{"formula": "RbKCsRhH6", "sg": "P3m1", "xc": "LDA", "remark": "doubtful: it includes the strain energy of another functional's geometry", "heat of formation [eV atom⁻¹]": -0.41}